Calculated properties

1. Al3Ag2 [R-3m], (0001)-oriented surface, film thickness 10.8 Å: OFR2 work function 4.31 eV
2. gamma-CuTi-type AgTi, antimony substituting for titanium (Sb_Ti), 1 in every 16 substituted: SOGGA (remark: doubtful: it includes the strain energy of another functional's geometry) energy of substitution -0.42 eV
3. Ge3Si6C [R3m]: hybrid DFT (HSE06) electronic DOS in a window of about ±0.2 eV centered on the Fermi energy 0.031 states/eV per atom
4. Fe2YO4 [C2/m], neutral oxygen vacancy defect (Vac_O) (next to 1 Fe), 28-atom cell, chemical potentials of the pure elements: r2SCAN+rVV10 (remark: doubtful: it includes the strain energy of another functional's geometry) defect formation enthalpy ΔHf 4.24 eV
5. alpha-P3N5 [C2/c]: SCAN calculated largest Eg near the Fermi energy 4.067 eV, calculated HOMO-LUMO gap 4.067 eV [experiment: P3N5 (amorphous): optical gap = 5.1 eV (film, approximate value)]
6. CsGaBr4 [Pnma]: HSE12 calculated minimum direct band gap 5.144 eV
7. V2Nb2CN3 [P3m1]: hybrid DFT (HSE06) electronic DOS in a window of about ±0.2 eV centered on the Fermi energy 0.258 states/eV per atom
8. Cs2NH5 [Cm], neutral hydrogen vacancy defect (Vac_H) (site 1 of 4), 32-atom cell, chemical potentials of the pure elements: AM05 defect formation enthalpy ΔHf 1.17 eV
9. NiFe3 [R-3m], (0001)-oriented surface, film thickness 5.7 Å: DFT (LDA) (remark: doubtful: it includes the strain energy of another functional's geometry) E_surf 3.41 J m⁻²
10. Sn2IrRhBa [P4/nmm]: SevenNet-0 (machine-learned potential) (remark: without LO-TO splitting) highest Γ-point phonon frequency 156 1/cm
11. Al4Ga4P7As [P1], neutral gallium vacancy defect (Vac_Ga) (site 3 of 4), 32-atom cell, chemical potentials of the pure elements: DFT (LDA) (remark: doubtful: it includes the strain energy of another functional's geometry) defect formation enthalpy ΔHf 4.52 eV
12. Sc2SiSe [R-3m], (11-20) surface, 5.7 Å film: BEEF-vdW (remark: doubtful: it includes the strain energy of another functional's geometry) E_surf 1.39 J m⁻²
13. Ni3Pt5Si8Ge8 [I4/mmm]: r2SCAN+rVV10 (remark: doubtful: it includes the strain energy of another functional's geometry) energy of mixing ΔE_mix (reference states: NiSiGe and PtSiGe, both in space group P4/mmm) 14.04 meV atom⁻¹
14. CoRhP [P4/nmm], (100)-oriented surface, film thickness 19.2 Å: r2SCAN+rVV10 E_surf 2.52 J m⁻²
15. Cu2P [Fm-3m], (111)-oriented surface, film thickness 15.6 Å: TM work function 4.85 eV
16. ZrSc4 [I4/m], (110)-oriented surface, film thickness 10.1 Å: DFT (r2SCAN) electronic DOS in a window of about ±0.2 eV centered on the Fermi energy 1.451 states/eV per atom
17. Ti3Pt3Ge2Si [Imm2]: MACE-MPA-0 (machine-learned potential) (remark: without LO-TO splitting) highest Γ-point phonon frequency 319 1/cm
18. Ga4ZnLiCo6 [I4/mmm]: hybrid DFT (HSE06) average volume per atom 11.3 Å³ per atom
19. TaSi2C3 [Cm], hafnium substituting for tantalum (Hf_Ta) (site 2 of 2), 1 in every 6 substituted: hybrid DFT (HSE06) electronic DOS in a window of about ±0.4 eV centered on the Fermi energy 0.157 states/eV per atom
20. V2WSi2 [P4/mbm], (100) surface, 19.3 Å film: r2SCAN+SOC work function 4.70 eV
21. ZrCuGe [P4/nmm], (001) surface, 20.0 Å film: DFT (PBEsol) E_surf 2.07 J m⁻²
22. Mo2WGe6 [Immm], (010)-oriented surface, film thickness 12.3 Å: HSEsol work function 4.53 eV
23. Co5Fe2Ge [Pbam]: MACE-MPA-0 (machine-learned potential) (remark: without LO-TO splitting) highest Γ-point phonon frequency 265 1/cm
24. Al3Ga5P5As3 [P1], neutral gallium vacancy defect (Vac_Ga) (site 1 of 5), cell size N_atoms = 32: hybrid DFT (HSE06) (remark: doubtful: a missing or small moment may come from starting with too little spin, or none) calculated largest Eg near the Fermi energy 0.230 eV, calculated HOMO-LUMO gap 0.000 eV, M_tot per cell 0.000 μB, max. atomic spin moment ms 0.000 μB
25. W4Ta2PS9Se2 [P1], closely spaced dopants: r2SCAN+D3(BJ) electronic DOS in a window of about ±0.4 eV centered on the Fermi energy 0.282 states/eV per atom, pair binding energy (negative = bound) -0.823 eV
26. FeCs3Br5 [I4/mcm], chlorine substituting for bromine (Cl_Br) (next to 1 Fe), 1 in every 20 substituted: DFT (r2SCAN) M_tot per cell 16 μB, max. atomic spin moment ms 3.509 μB
27. PdIrSr4 [C2/c], (001)-oriented surface, film thickness 6.4 Å: r2SCAN+SOC (remark: doubtful: it includes the strain energy of another functional's geometry) E_surf 0.35 J m⁻²
28. In3Ga2BAsSb5 [Pmm2]: DFT (r2SCAN) average volume per atom 28.9 Å³ per atom
29. Ti3MoC4 [I4/mmm]: PET-OMat-S (machine-learned potential) bulk modulus B 276 GPa
30. MoW5 [P4/mmm], vanadium substituting for tungsten (site 3 of 3), 1 in every 20 substituted: DFT (PBEsol) electronic DOS in a window of about ±0.4 eV centered on the Fermi energy 0.494 states/eV per atom
31. RhW3B3 [Cmcm]: hybrid DFT (HSE06) electronic DOS in a window of about ±0.4 eV centered on the Fermi energy 0.317 states/eV per atom
32. Co8Ti3Sc [R3m]: SOGGA (remark: doubtful: it includes the strain energy of another functional's geometry) heat of formation -0.33 eV atom⁻¹